First-principles data

At the MS-PBEl level, AuLi2 (#141) shows a density of states within about 0.4 eV of the Fermi energy of 0.311 states/eV per atom and a relative total energy (Immm phase taken as zero) of 42.69 meV per atom. According to AM05, Ba3Fe2NbS9 (#164) has a density of states within about 0.4 eV of the Fermi energy of 0.622 states/eV per atom, a DOS spin polarization near EF of -34.60 % and a max. atomic spin moment ms of 2.928 μ_B. According to r2SCAN, Al4Co2Pt (#160) (R3m-ordered, unlike-pair fraction 75%) has a density of states within about 0.4 eV of the Fermi energy of 0.432 states/eV per atom and an energy per atom referenced to the R-3m-ordered phase with 100% unlike pairs of -29.14 meV per atom. At the HSEsol+SOC level, La4FeCuCo2Ge8 (Cm) (at 5 GPa) shows a density of states within about 0.4 eV of the Fermi energy of 0.310 states/eV per atom. At the SOGGA11 level, CNbTi (#164) (P-3m1-ordered, unlike-pair fraction 25%) shows a density of states within about 0.4 eV of the Fermi energy of 0.815 states/eV per atom and an energy per atom referenced to the P-3m1-ordered phase with 12% unlike pairs of 26.01 meV per atom. According to PBEsol, CrNi9Sc2 (#123) (uniaxially strained by +1.5% along [001], zero transverse strain) has a density of states within about 0.4 eV of the Fermi energy of 0.876 states/eV per atom, a DOS spin polarization near EF of 30.43 %, a max. atomic spin moment ms of 1.199 μ_B, an elastic strain energy of 2.025 meV per atom and a uniaxial stress (tension positive) of 3.840 GPa. According to PBEsol, CsO8S2V (#12) has a density of states within about 0.4 eV of the Fermi energy of 0.273 states/eV per atom, a DOS spin polarization near EF of 100 % and a max. atomic spin moment ms of 1.849 μ_B. According to r2SCAN, Au2Ba3P4Zn2 (#164) (P = 2 GPa) has a density of states within about 0.4 eV of the Fermi energy of 0.148 states/eV per atom. According to r2SCAN, Co6Hf7 (#166) has a density of states within about 0.4 eV of the Fermi energy of 0.872 states/eV per atom. According to BEEF-vdW, GaPt9Sc2 (#123) has a density of states within about 0.4 eV of the Fermi energy of 0.660 states/eV per atom. At the SOGGA level, AlRe8Ti3 (#156) (biaxially strained by +3% in the (0001) plane) (remark: doubtful: the average over energy may be far from the value at the Fermi level itself, and can even change the other way) shows a density of states within about 0.4 eV of the Fermi energy of 0.852 states/eV per atom. At the HSE12s level, CuMg4Pd3 (#63) shows a density of states within about 0.4 eV of the Fermi energy of 0.290 states/eV per atom. According to LDA, Ba2FeO5 (I4mm) (spins parallel) (remark: doubtful: the average over energy may be far from the value at the Fermi level itself, and can even change the other way) has a density of states within about 0.4 eV of the Fermi energy of 0.449 states/eV per atom. At the r2SCAN level, CoNi8CuSn2 (P3m1) shows a density of states within about 0.4 eV of the Fermi energy of 0.867 states/eV per atom, a DOS spin polarization near EF of -40.33 % and a max. atomic spin moment ms of 2.160 μ_B. At the HSE06 level, BeCu2PbSe4 (#39) shows a density of states within about 0.4 eV of the Fermi energy of 0.137 states/eV per atom. According to BEEF-vdW, As4Te3 (#166) (remark: doubtful: the k-mesh, or the interpolation on it, may be too coarse) has a density of states within about 0.4 eV of the Fermi energy of 0.201 states/eV per atom.